Calculated properties

Compound & Case & Theory & Remark & Result \\
\hline
am-InGaZnO$_4$ with a surface OH concentration of 6.9 per nm² & surface Zn atom (bonded to 3 O, and to O of the adsorbate; 1.0 Å below the adsorbate-free surface's top heavy atom) beside reacted CO2 (turned into CHO3 (with OH from the slab, on In and Zn)), adsorbed at an areal density of 0.86/nm² & HSE06 ΔSCF on r2SCAN+rVV10 geometries & its lab check passed, but had no case like this; one small patch, and a learned potential made the glass; the surface is metastable, as it has a lower form; other products may be lower & Zn 2p3/2 CLS relative to the substrate component 0.95 eV \\
hydroxylated wurtzite ZnO(0001) with a bridging OH density of 5.6 × 10¹⁴ cm⁻² & surface Zn atom (bonded to 4 O; 1.3 Å below the adsorbate-free surface's top heavy atom; one of 2 alike) beside intact adsorbed EtOH, adsorbed at an areal density of 0.92/nm² & r2SCAN ΔSCF on r2SCAN+rVV10 geometries & the slab has an unscreened polarization field; the slab's own field lowers the top's lines by roughly 0.2 eV against the substrate's; at best metastable, as a reacted form is lower; a bond of the surface opens & Zn 2p3/2 CLS relative to the substrate component 0.48 eV; Zn 2p3/2 BE shift from the substrate line (initial-state part only) 0.30 eV \\